According to r2SCAN meta-GGA, Pb3Ti2O7 (space group No. 44) has a D_calc of 7.86 g/cm³, an energy above the convex hull of competing phases of 37 meV per atom and a cohesive energy of 5.43 eV atom⁻¹.

According to r2SCAN meta-GGA, LaF3 (space group No. 59) has a D_calc of 6.42 g/cm³ and a cohesive energy of 6.06 eV atom⁻¹. Measurements on LaF3 (P-3c1) find a density of 5.936 g/cm³ and a cohesive energy of 6.13 eV per atom (heats of formation).

According to r2SCAN meta-GGA, Ti4In2ON (space group No. 164) has a D_calc of 6.52 g/cm³, an energy above the convex hull of competing phases of 56 meV per atom and a DOS at the Fermi level of 0.60 per eV per atom.

According to r2SCAN meta-GGA, Y3Ni2 (space group No. 12) has a D_calc of 5.62 g/cm³, an energy above the convex hull of competing phases of 5 meV per atom, a cohesive energy of 4.63 eV atom⁻¹ and a DOS at the Fermi level of 0.80 per eV per atom. In the lab, Y3Ni2 (P41212) shows a density of 5.52 g/cm³ (X-ray density, X-ray diffraction).